formula	space group	system	theory	result	experiment
CuLiH2	R-3m, rhombohedral	-	r2SCAN	ε∞ (r2SCAN) 14.55	-
MnMgGe	P4/nmm, tetragonal	-	r2SCAN	ρ_calc 4.79 g/cm^3; E_hull (compound itself excluded from the hull) -36 meV atom⁻¹; cohesive energy 3.24 eV per atom; Fermi-level density of states 0.29 per eV per atom	-
D011 Al3Ni	-	-	r²SCAN, quasi-harmonic to first order	r2SCAN-calculated average linear thermal expansivity at T = 300 K 11.6 ppm/°C; linear thermal expansivity α averaged from 300 K to 1000 K using the r2SCAN meta-GGA 12.7 ppm/°C; average Grüneisen parameter at 300 K (r2SCAN) 1.65; αV BT (300 K, r²SCAN) 4.23 MPa/K	-
CdNaSb	Pnma, orthorhombic	-	r2SCAN	shear modulus G 16 GPa; E 43 GPa	-
ordered Mg0.5Hg0.5	Pm-3m, cubic	-	r2SCAN	magnetization M 0.00 μB per atom	-
SrAl2O7B2	P-6, hexagonal	-	r2SCAN	magnetization M 0.00 μB per atom	-
BaCu	P63/mmc	-	r2SCAN	formation energy per atom -0.04 eV per atom	-
calcite CaCO3	-	-	r2SCAN	bulk modulus K 83 GPa	bulk modulus 76.8 GPa (calcite)
ordered Hf0.75Zr0.25N	Pm-3m, cubic	-	r2SCAN	root-mean-square band velocity at EF 10.94 10⁵ m/s; intraband plasma frequency for a-axis polarisation 9.03 eV; b-axis plasma frequency 9.03 eV; plasma frequency along the c axis 9.03 eV	-
PdPbO2	Pccm, orthorhombic	-	r²SCAN+rVV10	magnetization M 0.00 μB per atom	-
ordered Cd0.5Zn0.5As2	F222, orthorhombic	(010) surface plane	r²SCAN+rVV10	specific surface energy 0.65 J/m2	-
Ti5Cr4GeO18	P1, triclinic	-	derived from displacements and Berry phases for the dielectric response (r²SCAN+U)	lowest IR-active phonon frequency 129 cm^-1	-
SnCa2SiO4I2	P-1, triclinic	-	r²SCAN+rVV10	pressure coefficient of the mean refractive index 31.46 10⁻³ per GPa; max. stress optical coefficient (SOC) 23.39 per TPa; maximum acousto-optic figure of merit M2 for longitudinal waves 51.95 10⁻¹⁵ s³/kg; maximum n⁷p²/(ρv) for Brillouin scattering 898 10⁻⁹ m² s/kg	-
UNa4O5	I4/m, tetragonal	-	r²SCAN+rVV10	magnetization M 0.00 μB per atom	-
TlHg4Pd3Na	P6/mmm, hexagonal	(10-10) surface plane	r2SCAN	specific surface energy 0.63 J/m2	-
GaTi2Ge3	C2, monoclinic	-	r2SCAN	bulk modulus K 120 GPa	-
BeAg2GeS4	I-4, tetragonal	-	r2SCAN	energy of the next band above the CBM at the same k-point, relative to the CBM 0.97 eV; closest approach in energy of the top valence band to the next lower band around the VBM 0.25 eV; lowest hole effective mass in any crystal direction 1.30 m_e; hole effective mass in the heaviest direction 1.86 m_e; splitting between the spin-up and spin-down valence band maxima 0.00 eV; energy separation to the next band at the valence band maximum 0.30 eV	-
CuCsTe2SeS	P212121, orthorhombic	temperature: 300	Boltzmann equation in the hybrid HSE06	phonon ⟨Γ/ω⟩ at 300 K (HSE06, BTE) 8.11 %	-
Mo3Bi10O24	C2, monoclinic	-	HSE06	theoretical minimum direct band gap 4.00 eV; ρ_calc 7.71 g/cm^3; E_hull (compound itself excluded from the hull) -8 meV atom⁻¹	-
WNa3Sb3Te2O18	P3, trigonal	-	HSE06	theoretical band gap 3.25 eV	-
PbBaGe	Pnma, orthorhombic	-	r2SCAN	formation energy per atom -0.59 eV per atom	-
Co3Be4B2	P-62m	spin-orbit: if heavy	r2SCAN	ωln 30.7 meV; λ⟨ω²⟩ (r2SCAN, with any SOC correction) 513 meV²	-
rock-salt SnP	-	-	r²SCAN, from the Fermi surface	average Drude plasma frequency 8.88 eV	-
Ta2SnO6	Pbcn, orthorhombic	start: r²SCAN, carriers: holes	G0W0@r²SCAN, with spin-orbit coupling where it matters, at 300 K	valence-band density of states mass from G₀W₀ 5.17 m_e	-